Calculated properties

Crystal  Space group  Functional  Result
La6CP2  P21/c  r2SCAN+rVV10  nearest neighbours (La–C) 2.59 Å; nearest neighbours (La–P) 3.05 Å
barium aluminum chromium oxide BaAlCr2O8  P1  r2SCAN+U  nearest neighbours (Cr–O) 1.62 Å; nearest neighbours (Al–O) 1.85 Å; nearest neighbours (Ba–O) 2.80 Å
Ba6P3Cl2  C2/m  r2SCAN+rVV10  nearest neighbours (Ba–P) 3.15 Å; nearest neighbours (Ba–Cl) 3.36 Å
calcium bismuth selenide Ca4BiSe2  Cmcm  r2SCAN+rVV10  nearest neighbours (Ca–Se) 2.86 Å; nearest neighbours (Ca–Bi) 3.18 Å
Sr8MgAl2 intermetallic  Immm  r²SCAN  nearest neighbours (Sr–Sr) 3.42 Å; nearest neighbours (Sr–Al) 3.54 Å; nearest neighbours (Sr–Mg) 3.64 Å
Ba3O2Cl  C2/m  r2SCAN+rVV10  nearest neighbours (Ba–O) 2.45 Å; nearest neighbours (Ba–Cl) 3.21 Å
Sr5MgZn2 intermetallic  I4/mcm  r²SCAN  nearest neighbours (Zn–Zn) 2.69 Å; nearest neighbours (Sr–Zn) 3.36 Å; nearest neighbours (Sr–Mg) 3.70 Å
cesium uranium sulfide Cs3U2S7  C2/m  r2SCAN+rVV10  nearest neighbours (U–S) 2.43 Å; nearest neighbours (Cs–S) 3.60 Å